Computed values

crystal, symmetry, method, result
rhombohedral Bi2In15Ba2, "R-3m, no. 166", r2SCAN meta-GGA, mean Bader charge (Ba) 1.27 e; mean Bader charge (In) -0.12 e; mean Bader charge (Bi) -0.33 e
monoclinic Ag3Ce2LiS6, "C2/m, no. 12", r2SCAN meta-GGA, mean Bader charge (Li) 0.91 e; mean Bader charge (Ag) 0.49 e; mean Bader charge (Ce) 1.93 e; mean Bader charge (S) -1.04 e
cubic Al2IrTi3C, "Fd-3m, no. 227", r2SCAN meta-GGA, mean Bader charge (Ti) 1.41 e; mean Bader charge (Ir) -4.34 e; mean Bader charge (Al) 1.15 e; mean Bader charge (C) -2.18 e
tetragonal Zn2ZrGe, "I4/mmm, no. 139", r2SCAN meta-GGA, mean Bader charge (Zr) 1.40 e; mean Bader charge (Zn) -0.39 e; mean Bader charge (Ge) -0.63 e
orthorhombic CdTl2KBr5, "Cmc2_1, no. 36", r²SCAN+rVV10, mean Bader charge (K) 0.83 e; mean Bader charge (Tl) 0.69 e; mean Bader charge (Cd) 1.10 e; mean Bader charge (Br) -0.66 e
monoclinic VBiPb2O6, "P2_1/c, no. 14", r²SCAN+rVV10, mean Bader charge (Pb) 1.41 e; mean Bader charge (Bi) 1.95 e; mean Bader charge (V) 2.22 e; mean Bader charge (O) -1.17 e
orthorhombic In8Ag3La3, "Immm, no. 71", r2SCAN meta-GGA, mean Bader charge (La) 1.38 e; mean Bader charge (Ag) -0.38 e; mean Bader charge (In) -0.37 e
Ba8Sr, Cmcm, r2SCAN meta-GGA, mean Bader charge (Sr) -0.78 e
triclinic C14H9CuN6S, "P-1, no. 2", r²SCAN+rVV10, mean Bader charge (Cu) 0.70 e; mean Bader charge (C) 0.43 e; mean Bader charge (N) -1.30 e; mean Bader charge (H) 0.10 e; mean Bader charge (S) 0.14 e
monoclinic Al2InPt8, "C2/m, no. 12", r2SCAN meta-GGA, mean Bader charge (Pt) -0.69 e; mean Bader charge (In) 1.06 e; mean Bader charge (Al) 2.24 e
rhombohedral AuCo3Sb12, "R-3, no. 148", r²SCAN+rVV10, mean Bader charge (Co) -0.22 e; mean Bader charge (Au) -0.71 e; mean Bader charge (Sb) 0.11 e
cubic WNaO3, "Pm-3m, no. 221", r²SCAN+U, mean Bader charge (Na) 0.91 e; mean Bader charge (W) 2.88 e; mean Bader charge (O) -1.26 e
monoclinic Al2MgTeO6, "C2/c, no. 15", r2SCAN meta-GGA, mean Bader charge (Mg) 1.77 e; mean Bader charge (Al) 2.57 e; mean Bader charge (Te) 2.44 e; mean Bader charge (O) -1.56 e
monoclinic Pb2GaNa5, "P2_1/m, no. 11", r2SCAN meta-GGA, mean Bader charge (Na) 0.77 e; mean Bader charge (Ga) -0.60 e; mean Bader charge (Pb) -1.63 e
CeAgF5, C2/c, r2SCAN meta-GGA, mean Bader charge (Ag) 0.88 e; mean Bader charge (Ce) 2.62 e; mean Bader charge (F) -0.70 e
tetragonal Ga2Zr5Sb, "I4/mcm, no. 140", r2SCAN meta-GGA, mean Bader charge (Zr) 1.00 e; mean Bader charge (Ga) -1.56 e; mean Bader charge (Sb) -1.87 e